{"compound": "CsPN2", "space_group": "Fd-3m, No. 227", "method": "DFT-HSE06", "lowest optical phonon at the zone centre (negative if imaginary) [cm⁻¹]": 148.0}
{"compound": "fluorite-type AuIn2", "system": "+1.5% [110] uniaxial strain, lateral dimensions fixed", "method": "DFT-HSE06", "density of states within about 0.2 eV of the Fermi level [states/eV per atom]": 0.310, "mean Fermi velocity [10⁵ m/s]": 13.75, "energy relative to the unstrained cell [meV/atom]": 1.461, "uniaxial stress, positive in tension [GPa]": 0.947}
{"compound": "PdCu2Sn4", "space_group": "R-3m, No. 166", "method": "DFT-r2SCAN", "volume [Å³ per atom]": 20.4}
{"compound": "RbCdSbBr3Cl3", "space_group": "P1, No. 1", "method": "OFR2", "energy of mixing from RbCdSbCl6 and RbCdSbBr6 in the P312 structure [meV/atom]": -1.361}
{"compound": "CsRbAuBr", "space_group": "F-43m", "method": "PET-MAD-S 1.6+D3(BJ) (machine-learned potential)", "bulk modulus [GPa]": 9}
{"compound": "Hf2MnAu", "space_group": "P4/mmm, No. 123", "method": "DFT-HSE06", "formation energy [eV per atom]": -0.02}
{"compound": "TiWCoCu", "space_group": "Pmmm, No. 47", "system": "+2% [001] uniaxial strain", "method": "DFT-PBEsol", "remark": "without LO-TO splitting", "highest zone-center phonon frequency [cm⁻¹]": 328}
{"compound": "Sb2SnSe5", "space_group": "P1, No. 1", "system": "-2.4% (001) biaxial strain", "method": "SevenNet-l3i5+D3(BJ) (machine-learned potential)", "energy relative to the unstrained cell [meV/atom]": 2.455, "mean in-plane stress, positive in tension [GPa]": -0.531}
{"compound": "MnGaGe", "space_group": "P4/nmm, No. 129", "method": "AM05", "calculated band gap [eV]": 0.00}
{"compound": "ZnAl2Se3S", "space_group": "Cm", "method": "DFT-PBEsol", "mean electron effective mass [electron masses]": 0.23}
{"compound": "Nb2W", "space_group": "P-3m1, No. 164", "method": "HISS", "volume [Å³ per atom]": 17.0}
{"compound": "CoNi2Ga", "space_group": "P4/mmm, No. 123", "method": "HISS", "remark": "doubtful: the cell isn't fully relaxed", "density of states within about 0.2 eV of the Fermi level [states/eV per atom]": 0.190, "spin polarisation near the Fermi level [%]": 14.83, "largest spin moment on one atom [μB]": 1.886}